DFT results

| crystal | system | functional | remark | log10 of the equilibrium fractional coverage by the intact molecule at 250 °C, ignoring reactions |
|---|---|---|---|---|
| pristine TiN(100) | tricarbonyl(trimethylenemethane)ruthenium adsorbed on a full inhibitor layer of diethyl sulfide (bound by Et2S → C2H5S* + C2H5*; 2.2 per nm²), 1.78 nm² cell, gas at 10 Pa | transition-state theory on r2SCAN+rVV10 | not checked against measurements; with estimated vibrations | -6.2 |